First-principles data

Task: estimate the rev-vdW-DF2//r2SCAN+rVV10 result for the reaction Cd* + 2 F* + 2 NH3(g) → Cd vacancy + CdF2(NH3)2(g) at a top Cd atom (originally bonded to 7 F) on CdF2(111) (1.50 nm² cell) (remark: not checked against measurements).
Answer: overall reaction energy per atom removed 2.41 eV

Task: estimate the optB88-vdW//rev-vdW-DF2 result for TaBr5* → TaBr4* + Br* over Al-terminated Al3Ta(110) in the presence of 3.6 CH3CH(CH2)CH3 per nm² (1.4 nm² cell) (remark: the same calculation in rev-vdW-DF2 missed its lab check on clean surfaces' barriers; the layer rearranges into a higher form than its reference, and a lower one may exist).
Answer: transition-state energy relative to the adsorbed reactant 0.47 eV

Q: What does HSE06 give for interstitial copper diffusion in α-quartz germania (space group P3_121) (path: the lowest for long-range travel along one line, charge +2) (remark: a rival form or path lies close; not checked against measurements)?
A: The ΔVm (> 0 if the migration barrier rises under compression) is 2.8 Å3.

Task: estimate the PBEsol on HSE06 geometries result for the (Mg_{Hf} + W_{Hf}) complex in ordered Hf0.5Zr0.5O2 (space group Pc) (polar orthorhombic phase, Hf and Zr in alternate (001) planes, charge -1, spin 1/2, about C1 symmetry, nucleus: Mg with 6 O at 2.07 to 2.26 Å, part of the defect, 3.64 Å from the atom with the most spin) (remark: the isotropic part lacks core polarization).
Answer: ²⁵Mg isotropic hyperfine coupling constant 0.01 MHz and ²⁵Mg axial hyperfine parameter b (A∥ = a + 2b) -0.09 MHz

Task: estimate the HSE06 result for As on C's site next to Mg on C's site in C (space group Fd-3m) (charge 0, spin 1/2, about C3v symmetry, nucleus: Mg with 9 C at 1.82 to 2.19 Å and 1 As at 2.19 Å, part of the defect, 2.19 Å from the atom with the most spin).
Answer: ²⁵Mg NQCC 19.8 MHz, asymmetry parameter η 0.00, spin-up minus spin-down electron count in the atom's Voronoi cell 0.045 electrons, integrated s spin density inside the atomic PAW sphere 0.015 electrons, p-orbital spin population in the atom's PAW sphere -0.001 electrons and Nd↑ − Nd↓ in the atom's PAW sphere 0.022 electrons

Q: What does HSE06 on r2SCAN geometries give for an O atom (bonded to 2 Ga and 1 Zn at 1.84 to 2.01 Å) in amorphous In-Ga-Zn oxide (In:Ga:Zn = 1:1:2) (defect-free, quenched sample 7) (remark: such values missed their lab check; a learned potential made the glass)?
A: The ¹⁷O quadrupolar coupling constant C_Q is 5.59 MHz.

Task: estimate the LAK on r2SCAN geometries result for an O atom (bonded to 3 In and 1 Zn; 3.32 Å from the defect) at an O vacancy holding one H (charge -1; as H on metal; the missing O was bonded to 4 In; nearest metals In at 2.0 Å, In at 2.4 Å, Zn at 2.6 Å, In at 2.8 Å and In at 2.8 Å) in amorphous multicomponent oxide with In, Ga and Zn cations in a mole ratio of 10:1:1 (remark: such values missed their lab check; a learned potential made the glass; it may ionize in a larger cell; metals trap two of the electrons, and in HSE06 such forms are almost never as stable as charge +1; includes a lasting rearrangement of the glass).
Answer: ¹⁷O quadrupolar coupling constant C_Q 0.89 MHz

Task: estimate the r2SCAN+rVV10 result for the band of the antisymmetric C-H stretch of CH3 bonded to N (the higher in wavenumber of 2 such; 6 modes per cell) at the reacting site after the step Hf-O-H* + Zr(NMe2)4 → Hf-O-Zr(NMe2)3* + HNMe2 (earlier: HfCl4 binds at O-H and loses Cl as HCl, then H2O replaces the grafted group's Cl with OH, releasing HCl (three times)) on OH-terminated α-cristobalite SiO2(101) with 4.9 single Si-OH groups per nm² (1.6 nm² cell) (remark: not checked against measurements; the product may have lower forms).
Answer: infrared band strength per cell for out-of-plane polarisation 24 km/mol

Q: What does ωB97M-V//r2SCAN+rVV10 give for SiMe2(NMe2)2 adsorbed on amorphous HfO2 with 6.7 F per nm² (coverage 0.84 per nm², intact) (remark: not checked against measurements; one small patch, and a learned potential made the glass; the surface is metastable, as it has a lower form)?
A: The adsorption energy, negative when adsorption is favourable is -2.14 eV.

Q: What does r2SCAN+rVV10 give for a 2-atom Au cluster on bare CoSi2(111), ending in a Si-Co-Si trilayer (lowest heaped or upright form) (remark: the heaped form may be barely stable, or a saddle)?
A: The shortest Au-Au bond length in the cluster is 2.51 Å, the d_min(Co_surf) is 2.51 Å, the net atomic charge summed over the cluster, Bader method is -0.52 e, the net Hirshfeld spin moment of the cluster is 0.0 μB and the cluster adhesion energy referenced to the unrelaxed gas-phase cluster in its supported shape (positive means bound) is 3.21 eV.

Task: estimate the rev-vdW-DF2 result for an ordered monolayer of C6H6O (R-OH → RO* + ½ H2, R = phenyl) on bare Cu(100) (5.26 molecules per nm², 2 per cell).
Answer: average number of bonds formed with the substrate 3 per molecule and mean molecule–substrate oxygen–copper bond distance 2.12 Å

Q: What does r2SCAN give for an In atom (bonded to 7 O; to 6 O without the defect; 3.96 Å from the defect) at an O vacancy holding two H (charge 0; as two H on metals; the missing O was bonded to 2 Ga and 1 Zn; nearest metals Ga at 1.7 Å, Zn at 2.6 Å, Ga at 2.6 Å, Ga at 3.1 Å and Ga at 3.1 Å) in amorphous In-Ga-Zn oxide (In:Ga:Zn = 1:2:1) (remark: such values missed their lab check, which had only other elements; a learned potential made the glass; includes a lasting rearrangement of the glass)?
A: The indium-115 quadrupolar coupling C_Q is -157 MHz and the electric field gradient asymmetry parameter is 0.76.

Task: estimate the r2SCAN on HSE06 geometries result for the (Ca_{Al} + Cu_{i}) complex in alpha-aluminum oxide (charge +2, spin 1, about C1 symmetry, nucleus: O with 1 Cu at 1.87 Å, 3 Al at 1.88 to 2.10 Å and 1 Ca at 2.33 Å, 1.87 Å from the atom with the most spin) (remark: in a test radical the isotropic part was over 25% off the all-electron value).
Answer: isotropic hyperfine interaction with the oxygen-17 nucleus -22.2 MHz and uniaxial hyperfine constant b of the oxygen-17 nucleus (A∥ = a + 2b) -17.7 MHz

Q: What does ωB97M-V/SMD//B3LYP-D4 with no outer waters give for aqueous [Au(C2O4)2]⁻ (square planar, singlet, ligand bound by 4 carboxyl O; ligand, in any protonation state: oxalate)?
A: The Wiberg bond index (WBI) for Au–O(carboxyl) is 0.40.

Task: estimate the rev-vdW-DF2 result for the reaction CH2CCH2* → CH2CCH* + H* on Al/Cu-terminated η2-CuAl(001) (axes b < c < a) (remark: this method missed its lab check).
Answer: transition-state energy relative to the adsorbed reactant 1.68 eV and ETS − E(gas-phase reactant) -0.70 eV

Task: estimate the PBEsol result for (Al, V)-codoped t-ZrO2 (P42/nmc) with dopants on 3.12% and 3.12% of cation sites, respectively (stress-free, one quasi-random Zr30AlVO64 cell) (remark: not checked against measurements).
Answer: pseudocubic short-axis length 5.058 Å, intermediate axis length of the pseudocubic unit cell 5.064 Å and longest pseudocubic lattice constant 5.175 Å

Task: estimate the HSE06 result for interstitial H near the interface of HfO2/SiO2 on Si(001) (1.3 Å into the amorphous SiO2 from interface 1, the upper (001) face of Si against SiO2, bonded to 1 Si at charge +1, bonded to 1 Si at charge -1) (remark: one site in one model; its rebonding leaves an atom further out short of a bond; not converged with the cell's size; this method missed its lab check).
Answer: disproportionation energy U_eff for 2 D^q → D^(q+1) + D^(q−1), q = 0 -0.25 eV

Task: estimate the r2SCAN result for an In atom (bonded to 6 O; 3.98 Å from the defect) at an O vacancy (charge +2; the missing O was bonded to 3 In and 1 Ga; nearest metals In at 2.2 Å, In at 2.3 Å, In at 2.5 Å, Ga at 2.6 Å and Ga at 3.1 Å) in amorphous multicomponent oxide with In, Ga and Zn cations in a mole ratio of 2:1:3 (remark: such values missed their lab check, which had only other elements; a learned potential made the glass).
Answer: indium-115 quadrupolar coupling C_Q 198 MHz and electric field gradient asymmetry parameter 0.39

Task: estimate the HSE06 on r2SCAN geometries result for an O atom (bonded to 4 Ga; to 3 Ga without the defect; 3.81 Å from the defect) at an O vacancy holding two H (charge 0; as two H on metals; the missing O was bonded to 3 Ga; nearest metals Ga at 2.0 Å, Ga at 2.1 Å, Ga at 2.5 Å, Ga at 3.4 Å and In at 3.5 Å) in amorphous In-Ga mixed oxide with a molar In-to-Ga ratio of 1:5 (remark: such values missed their lab check; a learned potential made the glass).
Answer: ¹⁷O quadrupolar coupling constant C_Q 2.97 MHz

Q: What does ωB97X-D3(BJ) give for the addition channel of the gas-phase OsO4 + H2S reaction leading to OsO3(OH)(SH)?
A: The molar reaction entropy ΔrS at T = 298 K and p = 1 bar is -132.0 J/(mol K) and the vibrational zero-point term in ΔrH is 15.5 kJ/mol.

Q: What does PBE0-D3(BJ)/SMD//B3LYP-D4 give for the Si(OH)3-Ge(SiH3)3 + HO2⁻ reaction in aqueous solution (Si–Ge bond oxidation, SiGe cluster model) (3 further explicit waters, etchant at 1 mol/L, multistep oxidation) (remark: this method missed its lab check; the change with temperature is unreliable; another path, with a much lower barrier, may be taken instead; ωB97M-V's barriers for Ge and SiGe are far above those from measured etch rates)?
A: The log10 of the pseudo-first-order Eyring rate constant per bond in s⁻¹ at 80 °C and 1 mol/L etchant is 6.7.

Task: estimate the HSE06 result for La on Ca's site next to Na on Ca's site in CaF2 (space group Fm-3m) (in its lowest form at each charge) (remark: the supercell may bias an open shell's anisotropy; not checked against measurements).
Answer: minimum dE_f/dε over defect orientations for biaxial tensile strain in the (001) plane, q = -1, EF at the VBM -148 meV/%, upper bound over defect orientations of the formation energy change per unit tensile biaxial strain in the (001) plane, charge -1, Fermi level at VBM -116 meV/%, dE_f/dε for uniaxial stress ∥ [110] (ε > 0 in tension, q = -1, EF = E_VBM, min. over orientations) -45 meV/% and max. dE_f/dε over orientations (uniaxial stress ∥ [110], tensile ε > 0, q = -1, EF = E_VBM) -26 meV/%

Task: estimate the r2SCAN result for a Zn atom (neighbours O at 1.89, 1.94 and 1.98 Å; nearest metal Zn at 2.65 Å; 1.91 Å from the defect) at an O vacancy holding one H (charge 0; as H on metal; the missing O was bonded to 4 Zn; nearest metals Zn at 1.9 Å, Zn at 2.0 Å, Zn at 2.1 Å, Zn at 2.4 Å and Zn at 3.6 Å) in amorphous Ga-Zn mixed oxide with a molar Ga-to-Zn ratio of 1:5 (remark: not checked against measurements; a learned potential made the glass; the isotropic part lacks core polarization; this form is never the stable one in HSE06).
Answer: A_iso(⁶⁷Zn) 168 MHz, principal ⁶⁷Zn HFCC (smallest in magnitude) 157 MHz, intermediate-magnitude ⁶⁷Zn A-tensor principal component 160 MHz and principal value of A(⁶⁷Zn) with the largest magnitude 188 MHz

Q: What does harmonic transition-state theory on RPBE//rev-vdW-DF2 give for the elementary step *RuCl2(CO)3 + *BH2 → *RuCl(CO)3 + *BH2Cl on the Ru(0001) surface (remark: a ligand is bound by another atom than usual; only an estimate, as no saddle converged)?
A: The log10 of the reverse rate constant in s⁻¹ at 300 °C, per site at unit coverages is 5.7.

Q: What does rev-vdW-DF2 give for decomposition of Ni(CO)* to Ni* + CO* on Si-terminated NiSi2(111) pre-dosed with 10.4 Si per nm² (1.15 nm² cell) (remark: the surface itself rearranges)?
A: The nickel-carbon distance in the activated complex (bond being broken) is 2.59 Å, the transition-state imaginary-mode wavenumber with immobile slab atoms, sign dropped is 59 cm^-1, the net adsorbate charge at the transition state from Bader analysis is -0.83 e and the zero-point energy contribution to the forward activation barrier is -0.04 eV.

Task: estimate the r2SCAN with half a core hole result for a random O atom in amorphous In-Zn mixed oxide with a molar In-to-Zn ratio of 1:2 (defect-free) (remark: such values missed their lab check; a learned potential made the glass).
Answer: onset energy E_onset of the O K absorption edge at 0.25 Mb (average of 56 site values, 1 eV broadening, calibrated against the measured ZnO peak) 531.56 eV, lower end of the range of oxygen K-edge onsets across 56 sites (defined at 0.25 Mb, 1 eV spectral broadening, energy axis calibrated with the measured ZnO peak) 530.75 eV, O K-edge onset (σ = 0.25 Mb, 1 eV broadening, calibrated to expt. ZnO peak, max. of 56 sites) 532.62 eV, SD (1σ) of the O K-edge XANES onset energy over 56 sites 0.35 eV, average O K-edge NEXAFS onset energy (4 sites each bonded to 2 In and 1 Zn, 0.25 Mb cross-section criterion, 1 eV broadening, aligned using the experimental ZnO peak) 531.14 eV and average O K-edge NEXAFS onset energy (17 sites each bonded to 2 In and 2 Zn, 0.25 Mb cross-section criterion, 1 eV broadening, aligned using the experimental ZnO peak) 531.46 eV

Q: What does r2SCAN give for Be on Ga's site next to interstitial H in CuAu-I ordered InGaAs2 (space group P-4m2) (In and Ga in alternate (001) planes (the real alloy is mostly random), charge 0, Cs symmetry, local vibrational mode: the 4th highest of 6, a bend or wag of H across its bonds to As and Be) (remark: the cell may be too small)?
A: The fraction of the mode's kinetic energy localized on the defect's H atom is 0.87, the fraction of the mode's kinetic energy localized on the defect's Be atom is 0.09, the normalized kinetic energy distribution (KED) weight in the mode for a neighboring As atom 1.53 Å away from the defect's H is 0.02 and the angle between the c axis and the displacement of the defect H atom is 39 deg.

Q: What does PBEsol ΔSCF on r2SCAN geometries give for the (Ge_{Al} + S_{N}) complex in 2H-aluminum nitride (charge -2, atom: S with 3 Al at 2.20 to 2.25 Å and 1 Ge at 2.32 Å, part of the defect) (remark: such values missed their lab check, which had only other elements)?
A: The ΔEB(S 2p) relative to S_N (q = +1) is -1.36 eV.

Q: What does LC-ωPBE-D3(BJ)/SMD//B3LYP-D4 give for the aqueous oxidation of the Si-H bond of SiH(NH2)2-H (a cluster model of hydrogen-rich nitride or polysilazane) by peracetic acid (3 further explicit waters, etchant at 1 mol/L, multistep oxidation) (remark: this method missed its lab check; probably overstates the barrier, as another protonated group would leave first)?
A: The ΔG‡(25 °C, largest rise from reactants or any earlier minimum) is 75.8 kJ/mol and the log10 of the pseudo-first-order Eyring rate constant per bond in s⁻¹ at 25 °C and 1 mol/L etchant is -0.5.

Task: estimate the r2SCAN+rVV10 result for the reaction N-SiH2Cl* + N → N-SiHCl* + NH (hydrogen abstraction by a radical; following N-H* + SiH2Cl2 → N-SiH2Cl* + HCl; the grafted Si is bonded to one NH of the surface) on NH2/NH-terminated β-Si3N4(0001) (6.0 and 6.0 nm⁻², respectively) (1.50 nm² cell) (remark: not checked against measurements).
Answer: energy of the separated products relative to the separated reactants 0.33 eV, relative energy of the adsorbed product state before desorption (separated reactants = 0) 0.09 eV and volatile by-product desorption energy 0.24 eV

Q: What does r2SCAN+rVV10//rev-vdW-DF2 give for the reaction CH3C(CH2)(CH3)N* → CH3C(CH2)CH3* + N* on Mo(110) precovered with 23.2 B per nm² (1.12 nm² cell) (remark: not checked against measurements)?
A: The reaction energy at infinite separation of the adsorbed species is -0.28 eV.

Task: estimate the transition-state theory on RPBE//r2SCAN+rVV10 result for the etch step *OH + *OH → *O + H2O(g) (H2O forming from OH and a neighbouring OH; once the site has reacted with 2 HCl) on bare RuO2(110) (1.18 nm² cell) (remark: not checked against measurements; its electronic state is in doubt; r2SCAN+rVV10's magnetism here may be an artefact; the initial surface may have a lower form; the products lie above the transition state).
Answer: log10 of the rate constant for crossing the barrier (in s⁻¹) at 25 °C -15.8, log10 of the rate constant for crossing the barrier (in s⁻¹) at 250 °C -3.1 and log10 of the rate constant for crossing the barrier (in s⁻¹) at 600 °C 3.7